fcc Co(111)/NdZn(111) junction | r2SCAN+rVV10 | work of interfacial separation: 3.01 J m-2 | shortest interatomic distance across the interface: 2.48 Å | work function of Co minus that of NdZn: 1.23 eV
Al(111)/Cu2HgSiS4(010) junction | r2SCAN+rVV10 (remark: this method failed a lab check: work of separation) | work of interfacial separation: 0.666 J m-2
LaTaO4(001)/NaMgF3(001) junction | r2SCAN+rVV10 | work of interfacial separation: 1.00 J m-2 | shortest interatomic distance across the interface: 2.21 Å | interface dipole barrier: -0.200 eV
Sr3V2O8(0001)/MoSe2(0001) junction | r2SCAN+rVV10 | work of interfacial separation: 0.383 J m-2 | shortest interatomic distance across the interface: 3.29 Å | interface dipole barrier: -0.487 eV